Simulation summary

Formula & Case & Method & Density of states within about 0.2 eV of the Fermi level [states/eV per atom] \\
\hline
La3GeN & (100) film, about 10 Å thick (on the ordered crystal's own axes), with Lu for the outermost La & LDA & 0.654 \\